DFT results

Task: estimate the PBE result for CoIrNiAl intermetallic (Pmmm).
Answer: net moment 0.37 μB per atom